formula & system & functional & remark & energy of the proposed path's top above the adsorbed reactant [eV] \\
\hline
PtF6(ads) → PtF5(ads) + F(ads) on Si-terminated PtSi(011), axes b < a < c, at an Cl precoverage of 5.7 nm⁻² & 1.58 nm² cell & rev-vdW-DF2 & this method missed its lab check on clean surfaces' barriers; the surface itself rearranges; the layer rearranges into a higher form than its reference, and a lower one may exist; an adsorbed state may be short-lived; no saddle, as the path falls straight to the products; further bonds break past the saddle & 0.02 \\